* aqueous oxidation of the Si-Sb bond of SiH2(OH)-SbH2 (a cluster model of antimony-doped silicon) by H2O2 with HF, extra explicit H2O: 3, etchant: 1 M and preassociated, oxidation: single-step: LC-ωPBE-D3(BJ)/SMD//B3LYP-D4 (remark: this method missed its lab check) Gibbs free energy barrier at 25 °C (largest rise from the reactants or any preceding minimum) 103.3 kJ/mol, log10(k_Eyring/s⁻¹) per bond at 25 °C with 1 mol/L pre-associated etchant -5.3
* aqueous oxidation of the Si-B bond of Si(OH)3-BH3⁻ (a cluster model of boron-doped silicon) by H2O2, with 3 more explicit water molecules and 1 mol dm⁻³ etchant, oxidation in more than one step, not the most favourable route found: ωB97M-V/SMD//B3LYP-D4 (remark: this method missed its lab check) Gibbs free energy barrier at 25 °C (largest rise from the reactants or any preceding minimum) 150.2 kJ/mol
* HF₂⁻-mediated Ge–Si bond scission in the SiGe model cluster GeH₂F-SiH₃ in water, extra explicit waters: 3, etchant: 1 M, mechanism: associative: ωB97M-V/SMD//B3LYP-D4 (remark: this method missed its lab check; rough, as its top isn't a saddle; ωB97M-V's barriers for Ge and SiGe are far above those from measured etch rates) Gibbs free energy barrier at 25 °C (largest rise from the reactants or any preceding minimum) 150.2 kJ/mol, lg(k/s⁻¹) per bond from Eyring theory at 25 °C and c(etchant) = 1 mol/L -13.5, log_10 of the second-order transition-state theory rate constant per bond in M⁻¹ s⁻¹ (25 °C, dilute limit) -13.5
* the aqueous oxidation of the Si-Si bond of Si(OH)-Si at a corner of a ten-atom cage cut from silicon and capped with H, as on a (111) face (a cluster model of silicon) by ClO⁻, 3 further explicit waters, etchant at 1 mol/L, an alternative to the lowest path found, multistep oxidation: ωB97M-V/SMD//B3LYP-D4 (remark: this method missed its lab check; only the oxidant's O transfer was searched, and its Cl transfer may be much faster) Gibbs free energy barrier at 25 °C (largest rise from the reactants or any preceding minimum) 54.7 kJ/mol
* the aqueous oxidation of the Si-Si bond of SiHF2-SiH3 (a cluster model of silicon) by H2O2 with HCl, 3 further explicit waters, etchant at 1 mol/L, its parts already together, an alternative to the lowest path found, one-step oxidation: PBE0-D3(BJ)/SMD//B3LYP-D4 (remark: this method missed its lab check) Gibbs free energy barrier at 25 °C (largest rise from the reactants or any preceding minimum) 71.6 kJ/mol
* Zr–O bond-breaking reaction with two HF in aqueous etching of ZrO₂, modeled by the Zr(OH)₃-OZr(OH)₃ cluster, microsolvated by 3 additional waters, etchant at 1 mol L⁻¹ with its components already associated, alternative to the lowest-energy path found, new group first adds to the metal: LC-ωPBE-D3(BJ)/SMD//B3LYP-D4 (remark: this method missed its lab check; the metal has fewer neighbors than in many solids, so may react far more easily than its film; the metal may hold too few waters; ωB97M-V's barriers on metals are below measured ones; forms with a further bridge, which can be much lower, were left out) Gibbs free energy barrier at 25 °C (largest rise from the reactants or any preceding minimum) 51.8 kJ/mol
* acid hydrolysis of the Al–As bond in the AlAs cluster model Al(OH)₂(H₂O)-AsH₂ by aqueous H₃O⁺, with 3 extra water molecules treated explicitly, 1 mol L⁻¹ etchant, via hydrolysis: PBE0-D3(BJ)/SMD//B3LYP-D4 (remark: this method missed its lab check; the metal has fewer neighbors than in many solids, so may react far more easily than its film; the metal may hold too few waters; ωB97M-V's barriers on metals are below measured ones) Gibbs free energy barrier at 25 °C (largest rise from the reactants or any preceding minimum) 56.6 kJ/mol, lg(k/s⁻¹) per bond from Eyring theory at 25 °C and c(etchant) = 1 mol/L 2.9
* aqueous cleavage of the Zn-O bond of Zn(OH)(H2O)2-OGa(OH)2(H2O) (a cluster model of an oxide of In, Ga, Zn or Sn, such as IGZO or ITO) by HF with H3O⁺, 3 additional explicit water molecules, 1 M preassociated etchant, incoming ligand binds to the metal first: r2SCAN-D4/SMD//B3LYP-D4 (remark: this method missed its lab check; the metal has fewer neighbors than in many solids, so may react far more easily than its film; the metal may hold too few waters; ωB97M-V's barriers on metals are below measured ones; forms with a further bridge, which can be much lower, were left out) Gibbs free energy barrier at 25 °C (largest rise from the reactants or any preceding minimum) 30.4 kJ/mol, log10(k_Eyring/s⁻¹) per bond at 25 °C with 1 mol/L pre-associated etchant 7.5
* aqueous cleavage of the Si-O bond of Si(OH)3-OC(O)CH3 (a cluster model of deposited SiO2) by HF with H3O⁺, reactants plus 3 explicit H2O, preformed etchant complex conc. 1 M, associative mechanism: PBE0-D3(BJ)/SMD//B3LYP-D4 (remark: this method missed its lab check) Gibbs free energy barrier at 25 °C (largest rise from the reactants or any preceding minimum) 48.4 kJ/mol, log10(k_Eyring/s⁻¹) per bond at 25 °C with 1 mol/L pre-associated etchant 4.3
* wet-etch step in which H₃PO₄ in water breaks the Si-O bond of the SiO₂ cluster model Si(OH)₃-OSi(OH)₃, 1 further explicit water, etchant at 1 mol/L, a second alternative to the lowest path found, associative path: r2SCAN-D4/SMD//B3LYP-D4 (remark: this method missed its lab check) Gibbs free energy barrier at 25 °C (largest rise from the reactants or any preceding minimum) 78.5 kJ/mol
* the aqueous cleavage of the Si-N bond of SiF3-NHBH2 (a cluster model of SiBN) by acid hydrolysis with H3O⁺, 3 further explicit waters, etchant at 1 mol/L, associative path: PBE0-D3(BJ)/SMD//B3LYP-D4 (remark: this method missed its lab check; probably too high, as the hydronium must stay beside the bond; ωB97M-V's Si-N barriers are far below those from measured etch rates) Gibbs free energy barrier at 25 °C (largest rise from the reactants or any preceding minimum) 96.5 kJ/mol, lg(k/s⁻¹) per bond from Eyring theory at 25 °C and c(etchant) = 1 mol/L -4.1
* HF₂⁻-mediated Mo–O bond scission in the MoO₃ model cluster MoO₂(OH)-OMoO₂OH in water, 4 additional explicit water molecules, 1 M etchant, alternative to the lowest pathway found, incoming group binds to the metal first: ωB97M-V/C-PCM//B3LYP-D4 (remark: this method missed its lab check; the metal has fewer neighbors than in many solids, so may react far more easily than its film; the metal may hold too few waters; ωB97M-V's barriers on metals are below measured ones; forms with a further bridge, which can be much lower, were left out) Gibbs free energy barrier at 25 °C (largest rise from the reactants or any preceding minimum) 40.5 kJ/mol
* H₃PO₄-promoted aqueous-phase hydrolysis of the Si-O linkage in the Si(OH)₃-OSi(OSiH₃)₃ cluster representing SiO₂, extra explicit waters: 3, etchant: 1 M, mechanism: associative: r2SCAN-D4/SMD//B3LYP-D4 (remark: this method missed its lab check) Gibbs free energy barrier at 25 °C (largest rise from the reactants or any preceding minimum) 61.6 kJ/mol, lg(k/s⁻¹) per bond from Eyring theory at 25 °C and c(etchant) = 1 mol/L 2.0
* the aqueous cleavage of the Si-Si bond of SiF3-SiH2SiH3 (a cluster model of silicon) by HF2⁻, 3 further explicit waters, etchant at 1 mol/L, associative path: LC-ωPBE-D3(BJ)/SMD//B3LYP-D4 (remark: this method missed its lab check) Gibbs free energy barrier at 25 °C (largest rise from the reactants or any preceding minimum) 74.5 kJ/mol, lg(k/s⁻¹) per bond from Eyring theory at 25 °C and c(etchant) = 1 mol/L -0.3
* the aqueous cleavage of the Si-H bond of SiH(SiH3)F-H (a cluster model of silicon) by OH⁻, 3 further explicit waters, etchant at 1 mol/L, associative path: ωB97M-V/SMD//B3LYP-D4 (remark: this method missed its lab check; another path, with a much lower barrier, may be taken instead; rough, as its top isn't a saddle) Gibbs free energy barrier at 25 °C (largest rise from the reactants or any preceding minimum) 42.2 kJ/mol, lg(k/s⁻¹) per bond from Eyring theory at 25 °C and c(etchant) = 1 mol/L 5.4
* the aqueous cleavage of the Si-N bond of Si(OH)3-NHSiF3 (a cluster model of silicon nitride) by water (helped by H3PO4), 3 further explicit waters, etchant at 1 mol/L, an alternative to the lowest path found, associative path: ωB97M-V/SMD//B3LYP-D4 (remark: this method missed its lab check; ωB97M-V's Si-N barriers are far below those from measured etch rates) Gibbs free energy barrier at 25 °C (largest rise from the reactants or any preceding minimum) 80.9 kJ/mol
* NH₂O⁻-mediated Ge–Si bond scission in the SiGe model cluster Ge(SiH₃)₃-SiH₃ in water, extra explicit waters: 3, etchant: 1 M, mechanism: direct (no adduct), path: alternative to the lowest found: ωB97M-V/C-PCM//B3LYP-D4 (remark: this method missed its lab check; ωB97M-V's barriers for Ge and SiGe are far above those from measured etch rates) Gibbs free energy barrier at 25 °C (largest rise from the reactants or any preceding minimum) 151.5 kJ/mol
* Si-Si oxidation by ClO⁻(aq) at Si(OH)₂-Si (edge of H-passivated Si10 cage, Si(100) cluster model), with 3 more explicit water molecules and 1 mol dm⁻³ etchant, oxidation in more than one step, not the most favourable route found: ωB97M-V/SMD//B3LYP-D4 (remark: this method missed its lab check; only the oxidant's O transfer was searched, and its Cl transfer may be much faster) Gibbs free energy barrier at 25 °C (largest rise from the reactants or any preceding minimum) 44.0 kJ/mol
* Ge–Si oxidation reaction between HO₂⁻ and the Ge(GeH₃)(SiH₃)(OH)–SiH₃ molecular cluster model of SiGe in aqueous solution, with 3 more explicit water molecules and 1 mol dm⁻³ etchant, oxidation in more than one step, not the most favourable route found: ωB97M-V/C-PCM//B3LYP-D4 (remark: this method missed its lab check; ωB97M-V's barriers for Ge and SiGe are far above those from measured etch rates) Gibbs free energy barrier at 25 °C (largest rise from the reactants or any preceding minimum) 30.1 kJ/mol
* the aqueous cleavage of the Si-C bond of Si(OH)3-CH3 (a cluster model of a low-k organosilicate) by HF, 2 further explicit waters, etchant at 1 mol/L, associative path: r2SCAN-D4/SMD//B3LYP-D4 (remark: this method missed its lab check) Gibbs free energy barrier at 25 °C (largest rise from the reactants or any preceding minimum) 149.8 kJ/mol, lg(k/s⁻¹) per bond from Eyring theory at 25 °C and c(etchant) = 1 mol/L -13.5
* aqueous-phase reaction Si(OH)₃-Si(GeH₃)₃ + HF₂⁻ (Si–Si cleavage, SiGe cluster model), extra explicit waters: 3, etchant: 1 M, mechanism: associative: LC-ωPBE-D3(BJ)/SMD//B3LYP-D4 (remark: this method missed its lab check) Gibbs free energy barrier at 25 °C (largest rise from the reactants or any preceding minimum) 59.6 kJ/mol, lg(k/s⁻¹) per bond from Eyring theory at 25 °C and c(etchant) = 1 mol/L 2.3
* breaking of the Si-N bond by H₂PO₄⁻(aq) in SiN_x modeled as the cluster Si(NH₂)₂F-N(SiH₃)₂, extra explicit waters: 3, etchant: 1 M, mechanism: associative: LC-ωPBE-D3(BJ)/SMD//B3LYP-D4 (remark: this method missed its lab check; probably overstates the barrier, as another protonated group would leave first; ωB97M-V's Si-N barriers are far below those from measured etch rates) Gibbs free energy barrier at 25 °C (largest rise from the reactants or any preceding minimum) 56.1 kJ/mol, lg(k/s⁻¹) per bond from Eyring theory at 25 °C and c(etchant) = 1 mol/L 3.0
* wet-etch step in which aqueous NH₂O⁻ breaks the Ge-H bond of SiGe (modeled as the cluster GeH(SiH₃)₂-H), reactants plus 3 explicit H2O, etchant conc. 1 M, direct non-adduct route: ωB97M-V/SMD//B3LYP-D4 (remark: this method missed its lab check; ωB97M-V's barriers for Ge and SiGe are far above those from measured etch rates) Gibbs free energy barrier at 25 °C (largest rise from the reactants or any preceding minimum) 122.5 kJ/mol, lg(k/s⁻¹) per bond from Eyring theory at 25 °C and c(etchant) = 1 mol/L -8.7, log_10 of the second-order transition-state theory rate constant per bond in M⁻¹ s⁻¹ (25 °C, dilute limit) -8.7
* the aqueous cleavage of the Ge-Ge bond of Ge(OGeH3)2(GeH3)-GeH3 (a cluster model of germanium under its native oxide) by OH⁻, 3 further explicit waters, etchant at 1 mol/L, associative path: PBE0-D3(BJ)/SMD//B3LYP-D4 (remark: this method missed its lab check; ωB97M-V's barriers for Ge and SiGe are far above those from measured etch rates) Gibbs free energy barrier at 25 °C (largest rise from the reactants or any preceding minimum) 71.8 kJ/mol, lg(k/s⁻¹) per bond from Eyring theory at 25 °C and c(etchant) = 1 mol/L 0.2
* aqueous reaction Si(NH₂)₂(OH)-N(SiH₃)₂ + F⁻ + NH₄⁺ (Si–N cleavage, silicon nitride cluster model), reactants plus 3 explicit H2O, preformed etchant complex conc. 1 M, associative mechanism: LC-ωPBE-D3(BJ)/SMD//B3LYP-D4 (remark: this method missed its lab check; probably overstates the barrier, as another protonated group would leave first; ωB97M-V's Si-N barriers are far below those from measured etch rates) Gibbs free energy barrier at 25 °C (largest rise from the reactants or any preceding minimum) 69.9 kJ/mol, log10(k_Eyring/s⁻¹) per bond at 25 °C with 1 mol/L pre-associated etchant 0.5
* the aqueous cleavage of the Si-O bond of Si(GeH3)3-OH (a cluster model of SiGe) by HF, 3 further explicit waters, etchant at 1 mol/L, associative path: ωB97M-V/SMD//B3LYP-D4 (remark: this method missed its lab check) Gibbs free energy barrier at 25 °C (largest rise from the reactants or any preceding minimum) 62.0 kJ/mol, lg(k/s⁻¹) per bond from Eyring theory at 25 °C and c(etchant) = 1 mol/L 1.9, log_10 of the second-order transition-state theory rate constant per bond in M⁻¹ s⁻¹ (25 °C, dilute limit) 1.9
* aqueous cleavage of the Si-O bond of Si(OH)3-OAs(OH)2 (a cluster model of arsenic-doped oxide) by OH⁻ with N(CH3)4⁺, 3 extra explicit H2O, [preassociated etchant] = 1 M, associative alternative to the lowest-energy path found: r2SCAN-D4/SMD//B3LYP-D4 (remark: this method missed its lab check) Gibbs free energy barrier at 25 °C (largest rise from the reactants or any preceding minimum) 59.2 kJ/mol
* aqueous cleavage of the Si-Si bond of Si(OH)3-SiH2PH2 (a cluster model of phosphorus-doped silicon) by F⁻, 3 extra explicit H2O, [etchant] = 1 M, associative alternative to the lowest pathway found: r2SCAN-D4/SMD//B3LYP-D4 (remark: this method missed its lab check) Gibbs free energy barrier at 25 °C (largest rise from the reactants or any preceding minimum) 45.1 kJ/mol
* H₃PO₄-induced rupture of the Zn–O bond of Zn(OH)(H₂O)₂–OGa(OH)₂(H₂O) in aqueous medium (cluster representing an oxide of In, Ga, Zn or Sn, like IGZO or ITO), explicit solvation by 3 further H2O, 1 mol dm⁻³ etchant, mechanism in which the metal first coordinates the new ligand: PBE0-D3(BJ)/SMD//B3LYP-D4 (remark: this method missed its lab check; the metal has fewer neighbors than in many solids, so may react far more easily than its film; the metal may hold too few waters; ωB97M-V's barriers on metals are below measured ones; forms with a further bridge, which can be much lower, were left out) Gibbs free energy barrier at 25 °C (largest rise from the reactants or any preceding minimum) 16.5 kJ/mol, lg(k/s⁻¹) per bond from Eyring theory at 25 °C and c(etchant) = 1 mol/L 9.9
* aqueous cleavage of the Si-O bond of Si(OH)2-O in the ring Si(OH)2O(SiH2O)4 (a cluster model of SiO2) by two HF, reactants plus 3 explicit H2O, preformed etchant complex conc. 1 M, associative mechanism: LC-ωPBE-D3(BJ)/SMD//B3LYP-D4 (remark: this method missed its lab check) Gibbs free energy barrier at 25 °C (largest rise from the reactants or any preceding minimum) 53.4 kJ/mol, log10(k_Eyring/s⁻¹) per bond at 25 °C with 1 mol/L pre-associated etchant 3.4
* aqueous-phase scission of the gallium–nitrogen bond in GaCl₂(H₂O)-NHGa(OH)₂(H₂O) (a molecular model for GaN) by the F⁻ ion, explicit solvation by 3 further H2O, 1 mol dm⁻³ etchant, mechanism in which the metal first coordinates the new ligand: PBE0-D3(BJ)/SMD//B3LYP-D4 (remark: this method missed its lab check; the metal has fewer neighbors than in many solids, so may react far more easily than its film; the metal may hold too few waters; ωB97M-V's barriers on metals are below measured ones; forms with a further bridge, which can be much lower, were left out) Gibbs free energy barrier at 25 °C (largest rise from the reactants or any preceding minimum) 57.0 kJ/mol, lg(k/s⁻¹) per bond from Eyring theory at 25 °C and c(etchant) = 1 mol/L 2.8
* the aqueous cleavage of the Si-N bond of SiF3-NHSiH3 (a cluster model of silicon nitride) by water, 2 further explicit waters, in pure water, associative path: LC-ωPBE-D3(BJ)/SMD//B3LYP-D4 (remark: this method missed its lab check; ωB97M-V's Si-N barriers are far below those from measured etch rates) Gibbs free energy barrier at 25 °C (largest rise from the reactants or any preceding minimum) 44.5 kJ/mol, log₁₀(k_TST/s⁻¹) per bond (pure H₂O, 25 °C) 5.0